1. NiSbF in Pmmn: DFT (r2SCAN) average volume per atom 14.7 Å³ per atom
2. Ba2Ag4In3Sn in P-4m2, tetragonal: DFT (r2SCAN) number of 5p electrons per barium atom in filled states 6.0, mean energy of the filled barium 5p states measured from the Fermi level -13.83 eV, number of 4d electrons per silver atom in filled states 9.8, mean energy of the filled silver 4d states measured from the Fermi level -5.01 eV, number of 5s electrons per indium atom in filled states 1.5, mean energy of the filled indium 5s states measured from the Fermi level -5.38 eV
3. Sr2Pt3AgIn4 in P-4m2, tetragonal: DFT (r2SCAN) average volume per atom 23.8 Å³ per atom
4. rubidium tetrafluoroaluminate in P4/mmm, tetragonal: DFT (r2SCAN) modulus of rigidity 35.9 GPa, tensile modulus 91.0 GPa, Poisson ratio 0.27, mass density 3.73 g/cc, bulk modulus of elasticity 62.6 GPa, A^U 1.3
5. CoNi2Al3 in P4/mmm, tetragonal: DFT (r2SCAN) number of 3d electrons per cobalt atom in filled states 8.1, mean energy of the filled cobalt 3d states measured from the Fermi level -1.98 eV, number of 3d electrons per nickel atom in filled states 9.0, mean energy of the filled nickel 3d states measured from the Fermi level -2.48 eV, number of 3p electrons per aluminum atom in filled states 2.4, mean energy of the filled aluminum 3p states measured from the Fermi level -4.51 eV
6. NbVFe2Sb2 in Pm: DFT (r2SCAN) formation energy from the elements -0.17 eV atom⁻¹
7. RbKCu4P2 in I-4m2, tetragonal: r2SCAN+rVV10 shifted to the HSE06 gap index of refraction at 589 nm for light polarized perpendicular to the c-axis 3.76, refractive index at 589 nm for light polarized along c 4.02
8. K2GeBr2Cl2 in I4/mmm, tetragonal: r2SCAN+rVV10 formation energy from the elements -1.54 eV atom⁻¹